{"compound": "delta-AuSn", "space_group": "#194", "method": "AM05", "density of states within about 0.4 eV of the Fermi level [states/eV per atom]": 0.337}
{"compound": "Mo1 Se4 Ta1", "space_group": "#187", "method": "r2SCAN+rVV10", "density of states within about 0.4 eV of the Fermi level [states/eV per atom]": 0.345}
{"compound": "I4 Mo2 P4 Re1 W1", "space_group": "#6", "method": "r2SCAN+D3(BJ)", "density of states within about 0.4 eV of the Fermi level [states/eV per atom]": 0.514}
{"compound": "ordered Hf0.6Zr0.4N", "space_group": "#71", "system": "substitutional carbon impurity at the nitrogen site (site 3 of 3), doped with 20% carbon", "method": "MS2", "density of states within about 0.4 eV of the Fermi level [states/eV per atom]": 0.283}
{"compound": "Li3 Pb1", "space_group": "#225", "method": "PBEsol", "density of states within about 0.4 eV of the Fermi level [states/eV per atom]": 0.332}
{"compound": "Sn1 Te1 Zr1", "space_group": "#129", "method": "AM05", "density of states within about 0.4 eV of the Fermi level [states/eV per atom]": 0.277}
{"compound": "ordered GaSbSe0.5S0.5Te2", "space_group": "#44", "method": "PBE", "density of states within about 0.4 eV of the Fermi level [states/eV per atom]": 0.368}
{"compound": "Ge3 Ir4 Ni1 Pd3 Si5", "space_group": "#6", "method": "PBE", "density of states within about 0.4 eV of the Fermi level [states/eV per atom]": 0.291}